Computed values

| formula | space group | system | method | result |
|---|---|---|---|---|
| Ag2Au | I4/mmm | on the lattice of Pd2Au | r2SCAN | mean nearest-neighbour distance 2.801 Å; mean Ag-site bond distance (CN = 12) 2.811 Å |
| Sc₃MgO | No. 221 | keeping the Sc₃ZnO lattice | r2SCAN | mean nearest-neighbour distance 2.353 Å; mean Mg-site bond distance (CN = 12) 3.073 Å |
| BaSrBi₂S₅ | No. 8 | +1.2% [100]/[010] shear strain | r2SCAN | mean nearest-neighbour distance 2.816 Å; smallest first-neighbour distance of strontium 2.989 Å; maximum distance from Sr to its first-shell neighbors 3.294 Å |
| Cd₂SnSiP₄ | No. 82 | keeping the Hg₂SnSiP₄ lattice | r2SCAN | mean nearest-neighbour distance 2.368 Å; mean Cd-site bond distance (CN = 4) 2.570 Å |
| ZrSi5N8 | R-3m | on the lattice of ZrGe5N8 | r2SCAN | mean nearest-neighbour distance 1.890 Å; mean distance between the Si site and its first-shell neighbors 1.983 Å |
| CaAsH | No. 11 | keeping the SrAsH lattice | HSE06 | mean nearest-neighbour distance 1.951 Å; mean Ca-site bond distance (CN = 3) 2.769 Å |
| discandium trisulfide | No. 71 | keeping the Sc₂Se₃ lattice | r2SCAN | mean nearest-neighbour distance 2.603 Å; mean S-site bond distance (CN = 4) 2.668 Å |
| ScNbO4 | C2/c | on the lattice of LuNbO4 | r2SCAN | mean nearest-neighbour distance 1.947 Å; mean Sc-site bond distance (CN = 8) 2.303 Å |
| h-boron nitride | No. 194 | uniaxial strain ∥ [1-100]: +1.5%, transverse dimensions constant | r2SCAN+rVV10 | mean nearest-neighbour distance 1.451 Å; smallest first-neighbour distance of boron 1.451 Å; maximum distance from B to its first-shell neighbors 1.461 Å |
| B₃NP₂ | No. 44 | uniaxial strain ∥ [010]: +3%, transverse dimensions constant | r2SCAN | mean nearest-neighbour distance 1.738 Å; smallest first-neighbour distance of boron 1.609 Å; maximum distance from B to its first-shell neighbors 1.747 Å |
| TaAl | No. 198 | keeping the TaSn lattice | r2SCAN | mean nearest-neighbour distance 2.791 Å; mean Al-site bond distance (CN = 13) 3.109 Å |
| NiRh₂Ga₃ | No. 123 | keeping the IrRh₂Ga₃ lattice | r2SCAN | mean nearest-neighbour distance 2.591 Å; mean Ni-site bond distance (CN = 8) 2.550 Å |